Computed values

Calculations on Ti grain-boundary diffusion in the Σ = 11 (332)[1-10] symmetric tilt GB of FCC Al with RPBE (remark: the same calculation in r2SCAN missed its lab check) yield a diffusion barrier of the Ti_AlV_Al pair along [1-10] of 1.05 eV, a diffusion barrier of the Ti_AlV_Al pair along [11-3] of 1.49 eV and a Ti interstitial/interstitialcy migration energy, [11-3] direction of 1.50 eV.